First-principles data

Zr₂SiSb₃ (space group P4̄m2)
functional: r2SCAN+rVV10
formation energy: -0.66 eV/atom

magnesium sulphide (space group F4̄3m)
functional: r2SCAN+rVV10
formation energy: -1.64 eV/atom
measured: MgS (Fm-3m): formation enthalpy = -346 kJ/mol (298.15 K)

KNaLuF₅ (space group C2/m)
functional: r2SCAN+rVV10
formation energy: -3.71 eV/atom

KPt₂Si₂ (space group P4/nmm)
functional: r2SCAN meta-GGA
formation energy: -0.56 eV/atom

ZnAl (space group P4/nmm)
functional: DFT (PBEsol)
formation energy: 0.01 eV/atom

Pt₃CdGa₂ (space group R3m)
functional: r2SCAN meta-GGA
formation energy: -0.42 eV/atom

Na₂HfH₆ (space group P6̄2m)
functional: r2SCAN meta-GGA
formation energy: -0.44 eV/atom

Lu₂Ni₅C₃ (space group P4/mbm)
functional: r2SCAN meta-GGA
formation energy: -0.35 eV/atom